{"compound": "tetragonal Hf₃SnO₈", "space_group": "I-42m", "method": "r2SCAN+rVV10", "remark": "doubtful: the cell and its end members may not have kept one structure", "energy of mixing from HfO2 and SnO2 in the P42/nmc structure [meV/atom]": -12.26}
{"compound": "HfSn3O8", "space_group": "I-42m", "method": "HSE", "remark": "doubtful: the cell and its end members may not have kept one structure", "energy of mixing from HfO2 and SnO2 in the P42/nmc structure [meV/atom]": -9.426}